Formula, Symmetry, Case, Theory, Remark, Result
Ca2RhNi3Sb4, C222, -, OFR2, -, density of states within about 0.4 eV of the Fermi level 0.604 states/eV per atom
Bi4Ba3Li4, C2/m, "Ge-on-Bi substitution (6-fold site), substituted fraction x = 1/12", HSE03, -, density of states within about 0.4 eV of the Fermi level 0.233 states/eV per atom
Pt2Rh, I4/mmm, -, TM, -, density of states within about 0.4 eV of the Fermi level 1.600 states/eV per atom
MoTa3S7Se, R3m, "neutral Se antisite on the Ta site (site 3 of 3), 36-atom supercell", DFT-LDA, -, density of states within about 0.4 eV of the Fermi level 0.384 states/eV per atom
enargite-type Cu3SbS4, -, -, HISS, -, density of states within about 0.4 eV of the Fermi level 0.000 states/eV per atom
ordered V7W0.5Mo0.5, Cmmm, "neutral vanadium vacancy (site 5 of 6), 32-atom supercell", OFR2, -, density of states within about 0.4 eV of the Fermi level 1.453 states/eV per atom
PtRh2IrCa4Si4, Pm, -, r2SCAN meta-GGA, -, density of states within about 0.4 eV of the Fermi level 0.468 states/eV per atom; energy of mixing from Ca2PtRhSi2 and Ca2IrRhSi2 in the P21/m structure -1.437 meV/atom
Sc6As2Te3Se, C2/m, "neutral Sc vacancy (next to 2 As, 1 Se and 3 Te), 36-atom supercell", DFT (PBEsol), -, density of states within about 0.4 eV of the Fermi level 0.437 states/eV per atom
AlPtRh2, I-4m2, "Pb-on-Al substitution, substituted fraction x = 1/8", BEEF-vdW, -, density of states within about 0.4 eV of the Fermi level 1.026 states/eV per atom
SrIr2GaSn, Cmme, "Sb substituting for Sn, 1 in 6", HSE06 hybrid DFT, -, density of states within about 0.4 eV of the Fermi level 0.346 states/eV per atom
Co4Cu, I4/mmm, "neutral Cu vacancy, 25-atom cell", r2SCAN meta-GGA, -, density of states within about 0.4 eV of the Fermi level 0.763 states/eV per atom; spin polarisation near the Fermi level -65.54 %; net spin moment of the cell 36.87 μB; largest spin moment on one atom 1.953 μB
ordered Nb3Se0.25S0.75, Fm-3, -, MS-PBEl, -, density of states within about 0.4 eV of the Fermi level 0.540 states/eV per atom
FeRu2Nb, Fm-3m, -, DFT (PBEsol), -, density of states within about 0.4 eV of the Fermi level 0.747 states/eV per atom; spin polarisation near the Fermi level -24.32 %; largest spin moment on one atom 3.201 μB
AlNb7B6, C2, middle dopant–dopant configuration, DFT (PBEsol), -, density of states within about 0.4 eV of the Fermi level 0.261 states/eV per atom; interaction energy of the pair (negative for attraction) -0.620 eV
Ag15Pt, P-6m2, "neutral Ag vacancy (site 1 of 5), 32-atom supercell", DFT (PBEsol), -, density of states within about 0.4 eV of the Fermi level 0.301 states/eV per atom
GaRuZrSc, P4mm, "Cd-on-Sc substitution, substituted fraction x = 1/8", vdW-DF-cx, -, density of states within about 0.4 eV of the Fermi level 0.421 states/eV per atom
AlGa2Pt4Y, R-3m, "Si-on-Al substitution, substituted fraction x = 1/4", r2SCAN meta-GGA, -, density of states within about 0.4 eV of the Fermi level 0.265 states/eV per atom
La4Au3Ag, Pm, "Cd substituting for Ag, 1 in 4", r2SCAN+rVV10+SOC, -, density of states within about 0.4 eV of the Fermi level 0.841 states/eV per atom
Hf3Zr2C2N3, C2/m, -, HSE06 hybrid DFT, -, density of states within about 0.4 eV of the Fermi level 0.188 states/eV per atom
beta-Ti3Au, Pm-3n, -, DFT (PBEsol), "doubtful: the average over energy may be far from the value at the Fermi level itself, and can even change the other way", density of states within about 0.4 eV of the Fermi level 1.084 states/eV per atom
TlSc3B, Pm-3m, -, r2SCAN+SOC, -, density of states within about 0.4 eV of the Fermi level 0.805 states/eV per atom
Al9NbTi2, C2/m, "Sn-on-Al substitution (site 2 of 5), substituted fraction x = 1/27", SCAN, -, density of states within about 0.4 eV of the Fermi level 0.323 states/eV per atom
La2Pt3AgGe4, C222, -, r2SCAN+SOC, -, density of states within about 0.4 eV of the Fermi level 0.431 states/eV per atom
RhW3B3, Cmcm, "neutral B self-interstitial, 42-atom supercell", vdW-DF2, -, density of states within about 0.4 eV of the Fermi level 0.396 states/eV per atom